Simulation summary

We ran HSE06 on r²SCAN geometries on an O atom (bonded to 1 In, 1 Ga and 1 Zn; 3.09 Å from the defect) at interstitial H (charge -1; as a hydroxyl; nearest metals Zn at 2.4 Å, In at 2.7 Å, Ga at 3.0 Å, Zn at 3.4 Å and Zn at 4.0 Å) in amorphous InGaZnO4 of low density (4.75 g/cm³) (remark: such values missed their lab check; a learned potential made the glass; metals trap two of the electrons, and in HSE06 such forms are almost never as stable as charge +1; includes a lasting rearrangement of the glass; the sign means little, as η is near 1) and found that its NQCC C_Q for ¹⁷O is 5.73 MHz.
When an O atom (bonded to 2 In, 1 Ga and 1 Zn; 2.38 Å from the defect) at an O vacancy holding one H (charge +1; as H on metal; the missing O was bonded to 1 In, 1 Ga and 1 Zn; nearest metals Ga at 1.6 Å, Zn at 2.0 Å, In at 2.4 Å, Zn at 3.5 Å and Zn at 3.7 Å) in amorphous InGaZnO_x (In/Ga/Zn molar ratio 2/1/2) is calculated with r²SCAN (remark: such values missed their lab check; a learned potential made the glass), the NQCC C_Q for ¹⁷O is 2.53 MHz and the EFG asymmetry parameter η is 0.47.